Computed values

PET-OMAD-S (machine-learned potential) predicts that Cd4Ge4As7P in R3m has a highest Gamma-point phonon wavenumber of the calculated cell of 363.0 cm⁻¹ and a CdGeP₂–CdGeAs₂ mixing energy (Cm endmembers as reference) of -11.10 meV/atom.
SevenNet-0 (machine-learned potential) gives Mo4Pd3Pt5 in C2 a highest Gamma-point phonon wavenumber of the calculated cell of 188.9 cm⁻¹ and a MoPt₂–MoPd₂ mixing energy (Immm endmembers as reference) of -42.69 meV/atom.
GGA-PBEsol gives In₂Ag₂SO₃ in Pm a highest Gamma-point phonon wavenumber of the calculated cell of 504.9 cm⁻¹.
SevenNet-0 (machine-learned potential) predicts that Ga₃AlPd₂La₂Ge₂ in C2 has a highest Gamma-point phonon wavenumber of the calculated cell of 287.4 cm⁻¹ and a LaPdGa₂Ge–LaPdAl₂Ge mixing energy (Imm2 endmembers as reference) of -5.566 meV/atom.